Computed values

When an interstitial H atom in a stack of amorphous SiO2 between two Ru(0001) electrodes, with 1.1 excess O atoms per nm² (N = 10.5×10¹³ cm⁻², inside the electrode at 3.2 Å from interface 2) is calculated with PBEsol (remark: one site in one model), the Bader charge of the H atom is -0.19 e.

We ran PBEsol on hydrogen interstitial in an amorphous HfO2 capacitor stack with Pt(111) electrodes (N = 9.9×10¹³ cm⁻², inside the electrode at 3.0 Å from interface 1) (remark: one site in one model) and found that its Bader charge of the H atom is -0.01 e.

We ran r2SCAN on the H_O defect in baddeleyite-type HfO2 (4e Wyckoff site with mixed coordination by hafnium (3) and oxygen (1), ⟨d⟩ = 2.19 Å over all neighbours) and found that its Bader charge of the H atom (defect charge +1) is -0.64 e and its Bader charge of the H atom (defect charge -1) is -0.72 e.

When H on Te's site in alpha-As2Te3 (C2/m) (on the 4i site with 3 As neighbours at a mean 2.80 Å) is calculated with r2SCAN+rVV10, the Bader charge of the H atom (defect charge +1) is -0.24 e and the Bader charge of the H atom (defect charge -1) is -0.24 e.

We ran r2SCAN on the H_i defect in B20 RuSi and found that its Bader charge of the H atom (defect charge +1) is -0.21 e.

When interstitial H in a stack of monoclinic HfO2(010) between Mo(110) electrodes with 5.6 more O per nm² (N = 9.4×10¹³ cm⁻², inside the electrode at 3.3 Å from interface 1) is calculated with LAK (remark: one site in one model), the Bader charge of the H atom is -0.64 e.

When hydrogen interstitial in an amorphous Al2O3 capacitor stack with Mo(110) electrodes (N = 8.9×10¹³ cm⁻², inside the electrode at 2.7 Å from interface 1) is calculated with HSE06 (remark: one site in one model), the Bader charge of the H atom is -0.55 e.